DFT results

| crystal | case | theory | remark | Fermi level above the conduction band edge [eV] |
|---|---|---|---|---|
| anatase TiO2 (I41/amd) containing 1.8×10²¹ cm⁻³ substitutional Sb on Ti sites (6.25% site fraction) | periodically doped with neutral impurities, r2SCAN cell parameters from before doping, excluding SOC | LAK on r2SCAN geometries | not checked against measurements; the Fermi level is uncertain | 0.421 |